The (100) surface of NbWSi4 (space group C2/m) (12.1 Å film) was studied in DFT-PBE, where its mean nearest-neighbor separation equals 2.585 angstrom, its film thickness measured between the outermost atomic centers equals 10.45 angstrom and its minimum interatomic distance equals 2.537 angstrom.